HSE06 + spin-orbit coupling predicts that the interface of InP with InAs₀.₄₃₇₅P₀.₅₆₂₅, coherently strained to (001)-oriented InP has a CBO (InAs₀.₄₃₇₅P₀.₅₆₂₅ − InP) of -0.199 eV, a VBO (InP − InAs₀.₄₃₇₅P₀.₅₆₂₅) of -0.289 eV, a calculated bandgap of InP of 1.384 eV and a calculated bandgap of InAs₀.₄₃₇₅P₀.₅₆₂₅ of 0.896 eV.
HSE06 + spin-orbit coupling predicts that the interface of In₀.₀₆₂₅Al₀.₉₃₇₅As with InP, coherently strained to (001)-oriented InP has a CBO (InP − In₀.₀₆₂₅Al₀.₉₃₇₅As) of -0.377 eV, a VBO (In₀.₀₆₂₅Al₀.₉₃₇₅As − InP) of 0.102 eV, a calculated bandgap of In₀.₀₆₂₅Al₀.₉₃₇₅As of 1.660 eV and a calculated bandgap of InP of 1.384 eV.
HSE06 + spin-orbit coupling predicts that the interface of GaAs₀.₈₇₅P₀.₁₂₅ with AlAs₀.₂₅P₀.₇₅, coherently strained to (001)-oriented GaAs has a CBO (AlAs₀.₂₅P₀.₇₅ − GaAs₀.₈₇₅P₀.₁₂₅) of -0.314 eV, a VBO (GaAs₀.₈₇₅P₀.₁₂₅ − AlAs₀.₂₅P₀.₇₅) of 0.783 eV, a calculated bandgap of GaAs₀.₈₇₅P₀.₁₂₅ of 1.401 eV and a calculated bandgap of AlAs₀.₂₅P₀.₇₅ of 1.870 eV.
HSE06 + spin-orbit coupling gives GaAs/AlAs0.75P0.25 on GaAs(110) a CBO (AlAs₀.₇₅P₀.₂₅ − GaAs) of 0.009 eV, a VBO (GaAs − AlAs₀.₇₅P₀.₂₅) of 0.668 eV, a calculated bandgap of GaAs of 1.304 eV and a calculated bandgap of AlAs₀.₇₅P₀.₂₅ of 1.982 eV.